Calculated properties

BaThSbS (No. 129) by DFT (LDA) → formation energy -1.53 eV per atom
TcGaAl (No. 153) by RPBE → energy of carbon adsorption with the revised Perdew–Burke–Ernzerhof (RPBE) functional 2.05 eV
BaSnN2 (No. 166) by DFT-r2SCAN → formation energy -0.20 eV per atom
Cs2BaSrBr6 (No. 14) by DFT-r2SCAN → magnetic moment per atom 0.00 μ_B/atom
Cd2BeO3 (No. 36) by DFT-r2SCAN → crystallographic density D_x 6.47 g/cm3, energy above the lowest-energy combination of other phases 82 meV/atom, cohesive energy per atom 4.16 eV per atom
GaOF (No. 59) by G0W0 with spin-orbit coupling → computed bandgap 5.80 eV
Cd21Se22S(010) slab (No. 2) by DFT-r2SCAN (remark: perhaps lowered by a distortion) → surface energy per unit area 0.37 J/m2
In3Si4S3 (No. 164), H interstitial defect by the study of a defect (r2SCAN+rVV10, against HSE06's band edges) → formation energy of the defect with the Fermi level at mid-gap, under growth conditions that favour it 1.34 eV
chalcopyrite lithium aluminum ditelluride, against: water by G₀W₀@r2SCAN → bandgap calculated with G0W0 3.74 eV
Pd5Tl3 (No. 51) by DFT-r2SCAN → magnetic moment per atom 0.00 μ_B/atom
AgVP2S6 (P2/c) by r2SCAN+rVV10 → interlayer sliding barrier 1.83 meV Å⁻², interlayer slip barrier (harder-to-shear interface if there are two) 1.83 meV Å⁻²
La3SbP2 (Immm), (130) surface by r2SCAN+rVV10 → surface energy per unit area 0.75 J/m2
Ce2HfO5 (Pnma) by DFT-HSE06 → computed min. direct gap 3.11 eV, computed E_g^SOC 3.06 eV
Ti2CuHg (No. 99) by DFT-r2SCAN → volume per atom 16.4 Å³/atom
lutetium orthoaluminate (No. 194) by TASK → computed E_g,dir^TASK − E_g,fund^TASK 0.36 eV
RbHf4N5 (No. 186) by DFT-r2SCAN → crystallographic density D_x 10.88 g/cm3, energy above the lowest-energy combination of other phases 18 meV/atom, cohesive energy per atom 6.70 eV per atom, DOS at E_F 0.06 per eV per atom
TaZnGa2 (No. 119) by DFT-r2SCAN → magnetic moment per atom 0.00 μ_B/atom
NiIr2Sn3(001) slab (No. 65) by DFT-r2SCAN (remark: on (001), nearest to Ni) → r2SCAN E_act for surface dissociation of H2 (gas-phase initial state) 0.09 eV, r2SCAN TS energy for H2 dissociation relative to the gas-phase molecule and clean surface -0.04 eV, energy of dissociatively adsorbed H2 with adjacent fragments, using the r²SCAN functional -1.38 eV
Pt2AlGe(100) slab (No. 14) by DFT-PBEsol → work function 4.66 eV
β-brass (CuZn) (Pm-3m) by DFT-r2SCAN → compression modulus 136 GPa [experimental value: bulk modulus = 116.1 GPa (298 K, adiabatic, from single-crystal elastic constants, ultrasonic)]
NaMg4Ti (Pmma) by r2SCAN+rVV10 → crystallographic density D_x 2.07 g/cm3, energy above the lowest-energy combination of other phases 113 meV/atom, cohesive energy per atom 2.11 eV per atom, DOS at E_F 0.46 per eV per atom
MgBe6N4 (P-3m1), (10-10) surface by DFT-r2SCAN → surface energy per unit area 0.45 J/m2
SnGe2(02-21) slab (No. 164) by DFT-r2SCAN → surface energy per unit area 0.97 J/m2
LaTh2C6 (No. 15) by DFT-r2SCAN → magnetic moment per atom 0.00 μ_B/atom